Calculated properties

amorphous SnO2, reaction Sn-O + HBr → Sn-Br + H-O of one molecule with one Sn-O bond, at one 1.93 Å bond picked for a low transition state, with the attacked Sn bonded to 5 O, and the leaving O to 2 Sn at an angle of 128° to the bond
functional: rev-vdW-DF2 on r2SCAN+rVV10 geometries
remark: the same calculation in r2SCAN+rVV10 missed its lab check on reaction energies; a learned potential made the glass; the search is unsure in glasses with a metal; the molecule falls apart with no barrier; the attacked bond doesn't fully break
ΔrE relative to the infinitely separated molecule and glass, negative if exoergic: 0.69 eV